| compound | system | method | remark | removal energy at the easiest site found, with any ligands taken from the surface [eV] |
|---|---|---|---|---|
| initially bare Cu(111), after adsorbing 9.1 I per nm² | removal of one surface atom as CuI2(g), 0.66 nm² cell | RPBE//r2SCAN+rVV10 | not checked against measurements; a rebuilt layer, which a real surface needn't reach; an upper bound | 0.04 |
| initially bare TiN(100), after adsorbing 16.8 Br per nm² | removal of one surface atom as TiBr4(g), 0.71 nm² cell | RPBE//r2SCAN+rVV10 | not checked against measurements; a rebuilt layer, which a real surface needn't reach; an upper bound; the slab may be too thin | -1.71 |